| formula | space group | functional | theoretical excess of the least direct gap over the band gap by DD-RSH-CAM [eV] |
|---|---|---|---|
| Mg2GeO4 | Imma | DD-RSH-CAM with spin-orbit coupling | 0.09 |
| rhombohedral boron monoselenide | R-3m | DD-RSH-CAM with spin-orbit coupling | 1.14 |
| BaYAgSe3 | Cmcm | DD-RSH-CAM with spin-orbit coupling | 0.35 |
| triclinic calcium carbonate | P-1 | DD-RSH-CAM | 0.20 |
| tetragonal AgIn3P2Se2 | P-4m2 | DD-RSH-CAM with spin-orbit coupling | 0.00 |
| orthorhombic Sc2(HPO3)3 | Pnma | DD-RSH-CAM | 0.01 |
| rhombohedral GeAs2Se4 | R-3m | DD-RSH-CAM with spin-orbit coupling | 0.06 |
| PbB2Se4 | I422 | DD-RSH-CAM with spin-orbit coupling | 0.47 |